Computed values

antifluorite Mg2Ge (Fm-3m), (110) surface, 11.2 Å film / HSE06 / conduction band minimum below the vacuum level 3.55 eV
Sr2Cu2ZnO2Se2 (I4/mmm), (100) surface, 6.0 Å film / r2SCAN / conduction band minimum below the vacuum level 2.99 eV
MgC2, (110) film, about 14 Å thick, with Si for the outermost C / TASK / conduction band minimum below the vacuum level 3.72 eV
HfZrTiS6 (Cm), sheet, 2-layer-thick film / rev-vdW-DF2 / conduction band minimum below the vacuum level 5.75 eV
Y2BiSbO8 (Cmmm), (010) facet, 7.2 Å thick film / r2SCAN+rVV10 / conduction band minimum below the vacuum level 6.27 eV
BeCd2SeTe2 (I-4m2), (100) surface, 10.6 Å film / MS0 / conduction band minimum below the vacuum level 3.61 eV
SrSbO2Cl (P21/m), (110) facet, 10.5 Å thick film / HISS / conduction band minimum below the vacuum level 2.33 eV
Bi5SbSe2Te7 (Cm), sheet, 1L nanosheet / r2SCAN+D3(BJ) / conduction band minimum below the vacuum level 4.43 eV
Tl2ReCl2Br4 (C2/m), (001) surface, 11.8 Å film / r2SCAN (remark: not the ground state) / conduction band minimum below the vacuum level 4.65 eV
Cd2OSe (Cmc21), (100) facet, 9.3 Å thick film / HSE06 / conduction band minimum below the vacuum level 4.45 eV
Hf2CN4 (P-3m1), (10-11) surface, 14.2 Å film / vdW-DF-C09 / conduction band minimum below the vacuum level 2.94 eV
Ra2Sn (Fm-3m), (111) facet, 9.8 Å thick film / HSEsol / conduction band minimum below the vacuum level 2.03 eV
Sr2Zn3As2O2 (I4/mmm), (100) facet, 6.1 Å thick film / HSE06 / conduction band minimum below the vacuum level 3.21 eV
lanthanum vanadate (I41/a), (001) facet, 14.8 Å thick film / mTASK / conduction band minimum below the vacuum level 2.89 eV
beryllium diphosphide (P41212), (001) facet, 4.2 Å thick film / HSE06 / conduction band minimum below the vacuum level 3.77 eV
Cd4HgSTe4 (R3m), (11-20) facet, 9.0 Å thick film / LDA / conduction band minimum below the vacuum level 4.42 eV